Relaxed structures from a DFT study of Hf on Si's site near the interface of HfO2 on Si(001)

They can include metastable forms and reference structures, such as a clean host or a free molecule. Learned potentials proposed many of the starting structures, and made any amorphous part.

A periodic cell (H4Hf40O90Si103, charge +2), relaxed in HSE06:
237
Lattice="10.8885 0 0 0 10.8885 0 -0.3885 -0.5417 31.6355" pbc="T T T"
O 6.62 9.616 0.075
O 1.449 9.359 0.188
O 1.254 4.122 0.334
Si 7.714 8.381 0.397
Si 0.243 10.446 0.399
Si 2.462 3.038 0.549
Si 5.543 10.784 0.544
Si 5.931 4.916 0.734
Si 0.053 5.179 0.663
Si 2.511 8.231 0.707
Si 7.566 3.146 0.805
Si 1.299 1.287 1.685
Si 9.429 9.426 1.703
Si 4.073 4.051 1.916
Si 6.765 6.772 1.892
Si 4.043 9.519 1.902
Si 6.691 1.333 1.988
Si 9.391 4.034 1.971
Si 1.256 6.736 1.971
Si 10.808 2.585 3.145
Si 2.626 0 3.183
Si 5.367 8.098 3.246
Si 10.728 8.122 3.207
Si 8.142 10.787 3.165
Si 5.294 2.642 3.324
Si 2.718 5.415 3.256
Si 8.114 5.47 3.312
Si 9.454 1.261 4.53
Si 1.304 3.997 4.481
Si 1.245 9.498 4.524
Si 3.947 1.286 4.642
Si 6.695 4.057 4.583
Si 6.751 9.446 4.581
Si 4.018 6.784 4.656
Si 9.462 6.791 4.655
Si 5.364 -0.077 5.929
Si 10.766 -0.07 5.919
Si 8.051 2.614 5.85
Si 2.599 2.694 5.933
Si 0.001 5.392 5.86
Si 2.596 8.142 5.929
Si 5.368 5.366 6.022
Si 8.09 8.092 6.032
Si 9.414 4.055 7.055
Si 1.269 1.279 7.232
Si 6.671 1.336 7.287
Si 3.919 4.049 7.328
Si 1.239 6.782 7.303
Si 3.991 9.464 7.276
Si 9.401 9.527 7.335
Si 6.714 6.729 7.391
Si 2.618 -0.044 8.632
Si -0.09 2.649 8.582
Si 8 -0.012 8.672
Si 5.259 2.655 8.653
Si 2.579 5.443 8.682
Si 5.325 8.1 8.712
Si -0.106 8.182 8.658
Hf 9.03 4.448 9.561
Si 6.49 4.197 9.895
Si 3.863 1.35 10.016
Si 9.352 1.387 10.002
Si 1.176 4.088 10.023
Si 9.294 6.966 9.972
Si 6.602 9.544 10.046
Si 1.224 9.561 9.99
Si 3.913 6.805 10.065
Si -0.132 0.045 11.34
Si 5.187 -0.009 11.38
Si 2.508 2.701 11.401
Si 7.945 2.762 11.377
Si 5.245 5.436 11.424
Si 10.724 5.513 11.437
Si 2.551 8.21 11.363
Si 7.92 8.174 11.415
Si 9.337 9.575 12.602
Si 6.506 1.447 12.65
Si 3.878 4.069 12.736
Si 1.171 1.359 12.803
Si 9.331 4.11 12.791
Si 6.6 6.769 12.811
Si 1.244 6.86 12.752
Si 3.859 9.519 12.803
Si 7.968 0.111 13.822
Si 10.648 8.202 13.964
Si 5.222 2.749 14.136
Si 2.607 5.451 14.103
Si 5.192 8.119 14.143
Si 2.514 0 14.195
Si -0.154 2.764 14.158
Si 7.96 5.415 14.208
Si 6.646 9.641 15.139
Si 9.209 1.38 15.311
Si 9.433 6.809 15.407
Si 1.089 9.452 15.43
Si 3.929 1.34 15.547
Si 1.265 4.136 15.502
Si 6.557 4.064 15.597
Si 3.888 6.762 15.629
Si 8.062 8.382 16.426
Si 10.286 -0.258 16.552
Si 1.948 7.646 16.65
Si 5.508 0.022 16.739
Si 0.295 5.899 16.714
Si 7.638 2.338 16.787
Si 2.862 2.988 16.865
Si 5.096 5.237 17.09
O 9.138 9.516 17.166
O 6.594 1.148 17.285
O 6.91 7.699 17.291
O 3.977 4.053 17.498
O 4.944 9.935 17.928
O 10.549 0.438 18.006
H 8.322 2.882 17.98
H 2.151 8.071 18.049
O 2.289 2.318 18.223
O -0.065 5.429 18.203
O 5.688 5.779 18.504
Hf 5.944 8.008 19.049
Hf 9.201 10.233 19.304
O 7.705 8.967 19.386
Hf 0.972 1.405 19.456
O 1.639 10.301 19.512
O 3.875 7.897 19.555
Hf 3.641 10.007 19.697
O 10.542 2.839 19.766
O 8.542 6.138 19.834
O 8.053 0.89 19.87
O 4.304 1.065 19.934
O 5.951 3.016 20.023
Hf 10.078 4.853 19.961
Hf 3.929 3.171 20.249
O 10.088 8.743 20.286
O 2.463 4.558 20.483
Hf 6.807 4.949 20.46
O 5.469 9.717 20.581
O 8.482 3.772 20.655
O 6.494 7.123 20.738
O 10.461 0.378 20.762
Hf 6.218 0.882 20.77
O 2.07 1.983 21.047
O 4.792 5.053 21.055
Hf 3.303 6.609 21.126
Hf 8.365 7.844 21.164
Hf 9.179 2.002 21.373
O 0.316 5.272 21.527
Hf 0.823 9.567 21.458
O 1.487 7.639 21.563
O 2.908 10.074 21.611
O 7.593 9.88 21.872
O 7.281 1.924 22.174
O 4.035 2.865 22.252
Hf 1.622 3.808 22.279
O 4.384 7.672 22.302
O 9.107 6.344 22.402
O -0.253 2.814 22.543
O 6.876 4.932 22.495
O 5.217 0.444 22.626
Hf 3.173 0.856 22.735
Hf 5.676 9.092 22.74
O 10.148 8.727 22.825
O 3.012 5.432 22.921
Hf 0.126 6.758 22.988
Hf 4.994 4.525 23.231
O 7.397 7.96 23.242
O 1.044 -0.271 23.256
O 9.2 0.758 23.38
O 2.004 2.244 23.655
Hf 8.59 9.748 23.706
O 0.835 5.033 24.041
Hf 7.81 6.003 24.016
Hf 0.18 1.467 24.074
Hf 6.755 1.489 24.089
O 1.6 7.71 24.329
O 5.967 3.245 24.409
O 6.641 10.353 24.425
O 3.283 -0.266 24.472
O 5.707 5.989 24.505
O 4.957 8.567 24.734
O 9.899 6.639 24.825
Hf 2.587 5.976 24.93
O 3.645 4.232 25.073
O 8.521 4.407 25.201
Hf 1.625 9.57 25.215
O 0.218 2.841 25.527
O 5.105 1.33 25.581
O 8.834 9.594 25.69
O 0.71 0.391 25.776
O 7.97 1.506 25.751
Hf 10.482 4.78 25.752
O 7.62 7.015 25.855
Hf 4.795 10.26 25.85
Hf 5.644 7.238 26.102
Hf 4.361 2.988 26.397
O 1.382 5.611 26.518
O 3.627 6.792 26.489
Hf 9.387 7.752 26.555
O 0.319 8.708 26.705
O 3.056 9.431 26.717
Hf 7.774 3.286 26.843
O 5.914 4.186 26.895
O 6.194 9.173 27.035
Hf 8.005 -0.125 27.29
Hf 0.465 1.811 27.344
O 2.484 2.679 27.331
O 9.757 3.37 27.347
O 9.889 5.973 27.503
O 4.47 0.3 27.931
O 9.817 0.469 27.861
O 7.11 1.707 28.014
Hf 2.265 6.585 28.088
O 6.039 6.739 28.14
O 8.885 8.877 28.202
O 1.422 0.18 28.525
O 4.708 2.936 28.739
O 7.809 4.333 28.728
O 3.64 5.265 28.716
Hf -0.093 9.691 28.663
Hf 3.079 9.867 28.663
Hf 5.822 4.872 28.875
O 1.639 8.393 28.939
Hf 10.054 4.595 29.015
O 6.956 -0.441 29.14
O 0.505 2.936 29.087
Hf 2.482 3.575 29.155
O 1.167 5.308 29.178
Hf 6.394 8.493 29.165
Hf 5.624 1.145 29.255
O 4.45 8.627 29.4
O 7.503 7.372 30.504
O 10.263 10.173 30.53
O 2.776 2.389 30.737
O 5.43 4.773 30.816
O 4.71 0.194 30.857
O 9.817 5.071 30.941
H 7.427 2.223 30.993
H 2.767 7.003 31.192

A periodic cell (H4Hf40O90Si103, charge +2), relaxed in HSE06:
237
Lattice="10.8885 0 0 0 10.8885 0 -0.3885 -0.5417 31.6355" pbc="T T T"
O 6.566 9.627 0.117
O 1.368 9.344 0.193
O 1.18 4.124 0.355
Si 7.652 8.391 0.417
Si 0.178 10.448 0.4
Si 5.47 10.789 0.534
Si 2.396 3.05 0.564
Si 5.852 4.939 0.741
Si 10.856 5.175 0.657
Si 2.428 8.222 0.721
Si 7.481 3.161 0.817
Si 1.233 1.29 1.692
Si 9.359 9.435 1.724
Si 3.986 4.075 1.94
Si 6.698 6.782 1.909
Si 3.962 9.531 1.888
Si 6.601 1.35 1.986
Si 9.316 4.031 1.982
Si 1.139 6.737 1.971
Si 2.56 0.009 3.19
Si 10.718 2.562 3.159
Si 5.262 8.098 3.23
Si 10.656 8.139 3.241
Si 8.07 10.819 3.158
Si 5.227 2.669 3.337
Si 2.579 5.427 3.26
Si 8.037 5.462 3.328
Si 1.224 3.946 4.513
Si 1.175 9.516 4.539
Si 6.621 9.508 4.526
Si 9.381 1.249 4.571
Si 3.876 1.311 4.643
Si 6.628 4.067 4.614
Si 3.879 6.794 4.622
Si 9.377 6.785 4.688
Si 5.278 -0.049 5.941
Si 7.996 2.62 5.873
Si 10.797 5.32 5.931
Si 5.22 5.405 5.939
Si 2.507 8.163 5.937
Si 10.727 -0.068 5.958
Si 2.532 2.669 5.984
Si 7.921 8.176 5.979
Si 1.191 1.298 7.317
Si 6.646 1.312 7.296
Si 9.324 3.846 7.333
Si 3.886 4.057 7.324
Si 1.203 6.764 7.342
Si 3.891 9.509 7.286
Si 6.451 6.712 7.417
Si 9.353 9.495 7.362
Hf 8.995 6.364 7.678
Si 2.599 0.007 8.644
Si 5.337 2.746 8.633
Si 7.993 -0.017 8.704
Si -0.107 2.66 8.684
Si 2.567 5.423 8.719
Si 5.215 8.2 8.688
Si 10.752 8.168 8.777
Si 6.75 4.185 9.904
Si 9.392 1.349 10.025
Si 3.943 1.379 10.013
Si 6.615 9.51 10.048
Si 1.273 9.56 10.049
Si 1.194 4.062 10.063
Si 3.926 6.812 10.058
Si 9.323 6.71 10.209
Si 8.106 2.845 11.292
Si 5.38 5.478 11.335
Si -0.109 0.025 11.371
Si 5.262 0.015 11.385
Si 2.585 2.711 11.398
Si 2.587 8.18 11.407
Si 7.958 8.155 11.426
Si -0.089 5.437 11.478
Si 6.611 1.522 12.577
Si 9.378 9.548 12.623
Si 3.992 4.082 12.689
Si 1.228 1.363 12.8
Si 9.402 4.099 12.821
Si 1.283 6.817 12.778
Si 6.645 6.774 12.834
Si 3.91 9.541 12.795
Si 8.018 0.14 13.79
Si 10.701 8.183 13.979
Si 5.304 2.751 14.107
Si 2.712 5.46 14.089
Si 5.236 8.135 14.146
Si 2.563 0.007 14.195
Si -0.093 2.759 14.176
Si 8.013 5.402 14.213
Si 6.697 9.668 15.117
Si 9.261 1.374 15.31
Si 9.473 6.802 15.417
Si 1.137 9.455 15.43
Si 3.988 1.357 15.53
Si 1.351 4.136 15.486
Si 6.608 4.061 15.598
Si 3.95 6.769 15.64
Si 8.105 8.389 16.411
Si 10.329 -0.263 16.548
Si 1.996 7.645 16.643
Si 5.554 0.03 16.73
Si 0.352 5.893 16.699
Si 7.689 2.335 16.784
Si 2.922 2.994 16.87
Si 5.153 5.236 17.092
O 9.182 9.512 17.168
O 6.642 1.148 17.29
O 6.934 7.73 17.272
O 4.033 4.057 17.523
O 4.978 9.945 17.922
O 10.584 0.441 18.003
H 8.372 2.881 17.978
H 2.187 8.068 18.045
O 2.344 2.323 18.231
O -0.012 5.411 18.187
O 5.753 5.783 18.505
Hf 5.976 8.014 19.037
Hf 9.233 10.235 19.295
Hf 1.003 1.406 19.443
O 7.734 8.97 19.385
O 3.906 7.897 19.549
O 1.667 10.301 19.508
Hf 3.669 10.006 19.686
O 10.573 2.838 19.761
O 8.578 6.147 19.827
O 8.08 0.888 19.864
O 4.325 1.065 19.933
Hf 10.11 4.856 19.94
O 5.973 3.016 20.017
Hf 3.949 3.172 20.226
O 10.116 8.745 20.282
Hf 6.832 4.955 20.443
O 2.48 4.557 20.477
O 8.507 3.776 20.633
O 5.493 9.72 20.576
O 6.523 7.127 20.731
O 10.489 0.381 20.755
Hf 6.242 0.888 20.757
O 2.092 1.98 21.044
O 4.812 5.055 21.039
Hf 3.325 6.609 21.118
Hf 8.391 7.846 21.157
Hf 9.204 2.009 21.356
O 0.333 5.271 21.519
Hf 0.847 9.568 21.451
O 1.509 7.638 21.562
O 2.932 10.076 21.605
O 7.611 9.882 21.873
O 7.307 1.928 22.16
O 4.055 2.867 22.24
Hf 1.642 3.806 22.268
O 4.407 7.669 22.294
O 9.123 6.343 22.401
O -0.233 2.812 22.539
O 6.892 4.94 22.482
O 5.241 0.451 22.62
Hf 3.197 0.863 22.72
Hf 5.695 9.093 22.728
O 10.162 8.724 22.821
O 3.031 5.427 22.917
Hf 0.142 6.755 22.982
Hf 5.016 4.518 23.217
O 7.41 7.96 23.24
O 1.055 -0.279 23.254
O 9.213 0.758 23.384
O 2.023 2.241 23.65
Hf 8.606 9.747 23.701
O 0.846 5.028 24.036
Hf 7.82 6.005 24.006
Hf 0.198 1.464 24.065
Hf 6.77 1.487 24.068
O 1.611 7.701 24.333
O 6.013 3.251 24.391
O 6.649 10.351 24.425
O 3.291 -0.271 24.461
O 5.711 5.984 24.499
O 4.963 8.565 24.726
O 9.908 6.635 24.821
Hf 2.598 5.961 24.924
O 3.656 4.215 25.072
O 8.525 4.407 25.197
Hf 1.635 9.566 25.207
O 0.223 2.834 25.525
O 5.101 1.339 25.557
Hf 10.485 4.773 25.743
O 8.841 9.59 25.689
O 0.718 0.385 25.774
O 7.97 1.497 25.75
Hf 4.803 10.263 25.832
O 7.623 7.012 25.851
Hf 5.644 7.234 26.088
Hf 4.34 2.969 26.406
O 1.386 5.597 26.515
O 3.627 6.787 26.486
Hf 9.39 7.747 26.547
O 0.324 8.703 26.712
O 3.062 9.43 26.709
Hf 7.759 3.281 26.822
O 5.893 4.167 26.901
O 6.201 9.173 27.028
Hf 8.002 -0.131 27.281
Hf 0.455 1.802 27.339
O 2.473 2.669 27.341
O 9.743 3.357 27.339
O 9.889 5.965 27.495
O 4.469 0.307 27.912
O 9.814 0.457 27.858
O 7.101 1.701 28.007
Hf 2.256 6.581 28.081
O 6.037 6.726 28.129
O 8.88 8.864 28.202
O 1.416 0.173 28.533
O 7.794 4.327 28.718
O 3.627 5.26 28.71
Hf -0.097 9.683 28.665
Hf 3.081 9.867 28.654
O 4.695 2.929 28.765
Hf 5.81 4.863 28.874
O 1.643 8.391 28.945
Hf 10.037 4.584 29.001
O 6.951 -0.449 29.143
O 0.49 2.933 29.083
Hf 6.392 8.485 29.14
Hf 5.62 1.137 29.247
Hf 2.465 3.577 29.16
O 1.153 5.307 29.182
O 4.452 8.622 29.384
O 7.459 7.386 30.527
O 10.215 10.178 30.528
O 4.657 0.182 30.831
O 2.73 2.411 30.764
O 5.39 4.795 30.822
O 9.752 5.054 30.925
H 7.355 2.251 31.004
H 2.684 6.974 31.219

A periodic cell (H4Hf40O90Si103, charge +1, net moment 1 μB), relaxed in HSE06:
237
Lattice="10.8885 0 0 0 10.8885 0 -0.3885 -0.5417 31.6355" pbc="T T T"
O 1.4 9.323 0.193
O 1.232 4.103 0.315
Si 7.681 8.345 0.383
Si 0.215 10.437 0.403
Si 2.45 3.033 0.542
Si 5.445 10.705 0.468
Si 5.903 4.909 0.733
Si 0.038 5.161 0.669
Si 2.46 8.195 0.713
Si 7.519 3.121 0.782
Si 1.285 1.273 1.677
Si 9.387 9.41 1.682
Si 6.613 1.285 1.909
Si 4.045 4.047 1.914
Si 9.359 4.004 1.945
Si 6.74 6.752 1.898
Si 4 9.474 1.903
Si 1.223 6.707 1.992
Si 10.779 2.565 3.133
Si 8.073 10.754 3.129
Si 2.6 -0.018 3.179
Si 10.687 8.111 3.201
Si 5.262 2.613 3.297
Si 2.708 5.405 3.268
Si 8.096 5.44 3.306
Si 5.338 8.074 3.252
Si 9.41 1.22 4.489
Si 1.289 3.977 4.467
Si 1.216 9.481 4.519
Si 3.924 1.266 4.637
Si 6.655 4.037 4.571
Si 6.734 9.406 4.592
Si 4.016 6.749 4.679
Si 9.425 6.786 4.654
Si 8.01 2.571 5.806
Si -0.002 5.397 5.825
Si 10.733 -0.082 5.907
Si 2.57 2.671 5.931
Si 2.582 8.129 5.918
Si 5.337 10.782 5.918
Si 5.402 5.384 6.057
Si 8.022 8.023 6.065
Si 9.444 3.982 6.952
Si 1.219 1.281 7.243
Si 6.648 1.306 7.275
Si 3.906 4.047 7.299
Si 1.229 6.77 7.295
Si 3.991 9.423 7.285
Si 9.364 9.497 7.307
Si 6.886 6.519 7.56
Si 2.595 -0.065 8.604
Si 5.204 2.616 8.624
Si 10.739 2.684 8.564
Si 10.774 8.189 8.635
Si 7.986 -0.033 8.664
Si 2.567 5.428 8.676
Si 5.365 8.024 8.653
Hf 8.748 4.67 9.297
Si 3.823 1.326 10.003
Si 9.319 1.411 9.971
Si 1.124 4.097 9.997
Si 6.367 4.115 9.96
Si 3.904 6.815 10.039
Si 6.568 9.517 10.016
Si 1.207 9.561 9.978
Si 9.359 7.022 10.057
Si 10.726 0.056 11.316
Si 7.948 2.801 11.334
Si 5.18 -0.011 11.363
Si 2.474 2.708 11.375
Si 5.193 5.45 11.445
Si 10.691 5.507 11.409
Si 2.534 8.204 11.353
Si 7.891 8.192 11.425
Si 6.514 1.467 12.609
Si 9.319 9.59 12.603
Si 3.838 4.064 12.74
Si 1.223 6.839 12.731
Si 1.148 1.363 12.788
Si 9.316 4.122 12.772
Si 6.585 6.768 12.813
Si 3.848 9.521 12.788
Si 7.95 0.13 13.816
Si 10.643 8.203 13.945
Si 5.214 2.742 14.114
Si -0.171 2.773 14.15
Si 2.585 5.457 14.11
Si 5.179 8.126 14.142
Si 2.502 0.005 14.181
Si 7.953 5.417 14.203
Si 6.639 9.649 15.134
Si 9.2 1.388 15.312
Si 9.428 6.817 15.399
Si 1.078 9.456 15.417
Si 3.922 1.342 15.539
Si 1.25 4.136 15.51
Si 6.542 4.066 15.583
Si 3.88 6.764 15.63
Si 8.065 8.394 16.418
Si 10.284 -0.248 16.55
Si 1.94 7.654 16.647
Si 5.505 0.028 16.737
Si 0.287 5.906 16.716
Si 7.626 2.347 16.78
Si 2.864 2.994 16.866
Si 5.095 5.242 17.089
O 9.136 9.527 17.173
O 6.585 1.157 17.292
O 6.922 7.709 17.297
O 3.979 4.056 17.511
O 4.953 9.941 17.939
O 10.562 0.438 18.012
H 8.301 2.9 17.977
H 2.141 8.086 18.046
O 2.303 2.324 18.235
O -0.065 5.446 18.215
O 5.696 5.782 18.506
Hf 5.956 8.014 19.046
Hf 9.212 10.238 19.309
O 7.715 8.972 19.397
Hf 0.983 1.411 19.458
O 1.656 10.311 19.528
O 3.89 7.91 19.567
Hf 3.659 10.018 19.705
O 10.556 2.848 19.776
O 8.066 0.898 19.882
O 4.315 1.077 19.944
O 8.556 6.144 19.85
O 5.962 3.022 20.041
Hf 10.095 4.862 19.971
Hf 3.937 3.182 20.247
O 10.1 8.754 20.301
O 2.477 4.573 20.492
Hf 6.821 4.957 20.465
O 5.485 9.734 20.596
O 8.496 3.779 20.663
O 6.505 7.127 20.738
O 10.474 0.387 20.769
Hf 6.23 0.901 20.78
O 2.081 1.994 21.053
O 4.808 5.065 21.063
Hf 3.325 6.627 21.138
Hf 8.373 7.852 21.171
Hf 9.197 2.011 21.383
O 0.334 5.282 21.541
Hf 0.841 9.583 21.471
O 1.508 7.652 21.574
O 2.928 10.083 21.622
O 7.617 9.885 21.881
O 7.302 1.932 22.192
O 4.038 2.885 22.256
Hf 1.645 3.821 22.29
O 4.408 7.685 22.318
O 9.132 6.359 22.416
O 6.894 4.94 22.504
O 5.23 0.461 22.639
O -0.234 2.826 22.555
Hf 3.183 0.866 22.746
O 10.18 8.743 22.845
Hf 5.696 9.113 22.753
O 3.031 5.451 22.932
Hf 0.151 6.774 23
Hf 5.007 4.541 23.235
O 7.414 7.965 23.244
O 1.074 -0.241 23.259
O 9.225 0.766 23.392
O 2.025 2.262 23.668
Hf 8.613 9.757 23.716
Hf 7.839 6.01 24.025
Hf 0.201 1.482 24.086
Hf 6.773 1.493 24.106
O 0.863 5.05 24.058
O 1.627 7.735 24.344
O 5.952 3.242 24.417
O 6.673 10.36 24.421
O 3.306 -0.251 24.491
O 5.739 5.996 24.517
O 9.93 6.651 24.838
O 4.978 8.587 24.752
Hf 2.611 6.003 24.947
O 3.667 4.26 25.084
O 8.551 4.417 25.222
Hf 1.659 9.585 25.255
O 0.25 2.858 25.541
O 5.137 1.327 25.608
O 8.863 9.609 25.703
O 0.732 0.405 25.787
O 7.991 1.515 25.766
Hf 10.518 4.8 25.77
O 7.656 7.04 25.848
Hf 4.797 10.266 25.89
Hf 5.682 7.253 26.106
Hf 4.402 3.006 26.388
O 1.416 5.655 26.544
O 3.663 6.825 26.492
Hf 9.417 7.767 26.569
O 0.349 8.719 26.725
O 3.066 9.48 26.772
Hf 7.82 3.284 26.868
O 5.961 4.178 26.906
O 6.23 9.184 27.049
Hf 8.032 -0.134 27.315
O 2.529 2.692 27.335
Hf 0.502 1.824 27.358
O 9.799 3.386 27.364
O 9.911 5.989 27.516
O 9.843 0.489 27.868
O 4.515 0.299 27.951
O 7.134 1.696 28.037
Hf 2.338 6.636 28.116
O 6.112 6.727 28.122
O 8.914 8.896 28.212
O 1.453 0.205 28.545
O 7.847 4.323 28.748
O 3.694 5.274 28.699
Hf -0.051 9.713 28.676
O 4.75 2.935 28.757
Hf 3.133 9.907 28.77
Hf 5.87 4.874 28.887
Hf 10.111 4.619 29.028
O 1.665 8.436 28.976
O 0.554 2.964 29.09
O 6.963 -0.454 29.177
Hf 2.531 3.597 29.156
O 1.222 5.342 29.185
Hf 6.391 8.474 29.177
Hf 5.656 1.149 29.277
O 4.421 8.485 29.296
O 7.498 7.331 30.49
O 10.266 10.191 30.528
O 4.541 0.015 30.722
O 2.798 2.402 30.74
O 5.424 4.785 30.815
O 9.832 5.091 30.94
H 7.357 2.22 30.952
H 2.717 6.975 31.194
O 6.161 9.011 31.627

A periodic cell (H4Hf40O90Si103, charge +1, net moment 1 μB), relaxed in HSE06:
237
Lattice="10.8885 0 0 0 10.8885 0 -0.3885 -0.5417 31.6355" pbc="T T T"
O 6.535 9.569 0.004
O 1.387 9.348 0.186
O 1.215 4.118 0.318
Si 7.666 8.366 0.387
Si 0.199 10.457 0.397
Si 2.432 3.049 0.548
Si 5.428 10.722 0.464
Si 5.886 4.935 0.73
Si 0.016 5.175 0.66
Si 2.446 8.217 0.705
Si 7.501 3.146 0.774
Si 1.265 1.291 1.684
Si 9.373 9.435 1.684
Si 6.592 1.315 1.895
Si 9.342 4.018 1.943
Si 4.026 4.068 1.917
Si 6.725 6.774 1.901
Si 3.979 9.497 1.898
Si 1.194 6.731 1.972
Si 10.757 2.584 3.143
Si 8.05 10.792 3.11
Si 2.582 0 3.184
Si 2.673 5.436 3.25
Si 5.318 8.101 3.244
Si 10.673 8.133 3.199
Si 5.247 2.634 3.296
Si 8.083 5.455 3.3
Si 9.396 1.23 4.5
Si 1.277 3.993 4.473
Si 1.196 9.501 4.525
Si 3.906 1.29 4.64
Si 6.64 4.06 4.565
Si 9.403 6.807 4.645
Si 6.713 9.456 4.562
Si 3.976 6.773 4.653
Si 7.965 2.58 5.818
Si -0.007 5.452 5.836
Si 5.32 -0.081 5.919
Si 10.721 -0.067 5.928
Si 2.557 2.689 5.948
Si 2.563 8.15 5.92
Si 5.345 5.404 6.009
Si 8.002 8.091 6.01
Si 9.669 3.763 6.856
Si 1.211 1.294 7.264
Si 6.642 1.295 7.306
Si 3.916 4.049 7.309
Si 1.246 6.78 7.326
Si 3.972 9.444 7.287
Si 9.364 9.487 7.317
Si 6.808 6.614 7.44
Si 2.584 -0.06 8.617
Si 5.215 2.625 8.649
Si 5.336 8.056 8.647
Si 7.997 -0.047 8.678
Si 10.747 2.677 8.655
Si 2.583 5.419 8.692
Si 10.756 8.167 8.664
Hf 8.476 4.936 8.858
Si 3.846 1.305 10.019
Si 9.332 1.367 10.003
Si 1.17 4.087 10.035
Si 6.4 4.083 10.03
Si 3.925 6.804 10.05
Si 1.218 9.537 9.994
Si 6.586 9.496 10.025
Si 9.417 6.952 10.142
Si 10.741 0.023 11.336
Si 7.998 2.818 11.307
Si 5.214 -0.022 11.377
Si 2.51 2.689 11.394
Si 10.723 5.462 11.431
Si 2.554 8.185 11.367
Si 7.904 8.16 11.431
Si 5.21 5.447 11.468
Si 6.564 1.468 12.598
Si 9.335 9.554 12.616
Si 1.252 6.808 12.746
Si 1.168 1.345 12.8
Si 3.868 4.047 12.764
Si 9.348 4.097 12.788
Si 6.604 6.753 12.837
Si 3.872 9.508 12.796
Si 7.97 0.112 13.816
Si 10.669 8.176 13.955
Si 5.25 2.719 14.118
Si 2.612 5.441 14.131
Si 2.524 -0.011 14.189
Si -0.152 2.754 14.166
Si 7.979 5.392 14.212
Si 5.198 8.113 14.158
Si 6.66 9.64 15.141
Si 9.219 1.364 15.318
Si 9.447 6.798 15.408
Si 1.098 9.439 15.424
Si 3.945 1.329 15.546
Si 1.271 4.117 15.526
Si 6.566 4.047 15.594
Si 3.903 6.749 15.647
Si 8.084 8.378 16.422
Si 10.303 -0.267 16.554
Si 5.524 0.014 16.745
Si 0.307 5.891 16.723
Si 1.958 7.638 16.655
Si 7.648 2.327 16.788
Si 2.886 2.982 16.877
Si 5.119 5.226 17.098
O 9.156 9.508 17.182
O 6.604 1.142 17.305
O 6.939 7.696 17.302
O 4.002 4.042 17.53
O 4.971 9.926 17.947
O 10.575 0.428 18.015
H 8.329 2.878 17.982
H 2.15 8.072 18.055
O -0.049 5.437 18.224
O 2.329 2.316 18.253
O 5.72 5.768 18.515
Hf 5.965 8.007 19.042
Hf 9.22 10.231 19.308
O 7.72 8.969 19.401
Hf 0.99 1.402 19.458
O 1.663 10.302 19.531
O 3.898 7.899 19.567
Hf 3.666 10.007 19.705
O 10.565 2.84 19.779
O 8.074 0.891 19.883
O 4.32 1.067 19.948
O 8.564 6.14 19.852
O 5.965 3.013 20.04
Hf 10.101 4.855 19.972
Hf 3.939 3.173 20.234
O 10.106 8.747 20.302
O 2.48 4.564 20.491
Hf 6.824 4.952 20.458
O 5.488 9.727 20.602
O 8.499 3.772 20.658
O 6.511 7.123 20.739
O 10.481 0.38 20.77
Hf 6.237 0.894 20.777
O 2.085 1.983 21.057
O 4.81 5.058 21.058
Hf 3.328 6.618 21.135
Hf 8.378 7.845 21.17
Hf 9.202 2.005 21.379
O 0.339 5.276 21.542
Hf 0.846 9.576 21.47
O 1.511 7.646 21.574
O 2.934 10.075 21.625
O 7.617 9.883 21.884
O 7.306 1.928 22.188
O 4.041 2.88 22.251
Hf 1.651 3.813 22.287
O 4.411 7.675 22.317
O 9.134 6.351 22.416
O 6.896 4.937 22.5
O 5.236 0.46 22.64
O -0.229 2.82 22.554
Hf 3.19 0.864 22.74
Hf 5.698 9.106 22.749
O 10.18 8.736 22.844
O 3.034 5.442 22.93
Hf 0.154 6.767 22.998
Hf 5.011 4.533 23.229
O 7.416 7.96 23.244
O 1.073 -0.251 23.262
O 9.227 0.761 23.392
O 2.03 2.254 23.67
Hf 8.614 9.753 23.713
Hf 7.837 6.006 24.02
Hf 0.205 1.476 24.084
Hf 6.771 1.488 24.099
O 0.864 5.044 24.057
O 1.628 7.727 24.344
O 5.964 3.241 24.414
O 6.671 10.354 24.425
O 3.306 -0.259 24.487
O 5.736 5.99 24.515
O 4.977 8.58 24.75
O 9.931 6.646 24.837
Hf 2.612 5.994 24.943
O 3.666 4.249 25.081
O 8.549 4.413 25.218
Hf 1.659 9.58 25.248
O 0.248 2.853 25.539
O 5.13 1.327 25.596
O 8.862 9.605 25.701
O 0.734 0.4 25.788
O 7.988 1.509 25.763
Hf 10.516 4.795 25.765
O 7.654 7.034 25.847
Hf 4.798 10.264 25.88
Hf 5.678 7.247 26.101
Hf 4.393 2.998 26.388
O 1.413 5.647 26.541
O 3.66 6.819 26.491
Hf 9.415 7.764 26.565
O 0.347 8.715 26.725
O 3.066 9.474 26.767
Hf 7.811 3.282 26.857
O 5.949 4.173 26.905
O 6.23 9.181 27.046
Hf 8.029 -0.136 27.308
O 2.523 2.689 27.337
Hf 0.496 1.82 27.355
O 9.79 3.38 27.36
O 9.909 5.985 27.511
O 4.511 0.302 27.94
O 9.84 0.485 27.863
O 7.128 1.695 28.029
Hf 2.328 6.632 28.11
O 6.106 6.724 28.12
O 8.911 8.892 28.21
O 1.449 0.203 28.544
O 7.838 4.321 28.742
O 3.683 5.273 28.696
Hf -0.057 9.71 28.674
O 4.743 2.935 28.766
Hf 3.128 9.905 28.758
Hf 5.861 4.872 28.883
Hf 10.1 4.614 29.021
O 1.662 8.434 28.975
O 0.545 2.962 29.088
O 6.96 -0.454 29.174
Hf 2.521 3.598 29.156
O 1.212 5.34 29.186
Hf 6.39 8.475 29.166
Hf 5.65 1.147 29.269
O 4.423 8.494 29.299
O 7.494 7.35 30.499
O 10.25 10.208 30.523
O 4.53 0.027 30.716
O 2.783 2.413 30.749
O 5.409 4.81 30.814
H 7.346 2.251 30.944
O 9.808 5.091 30.93
H 2.709 6.998 31.189
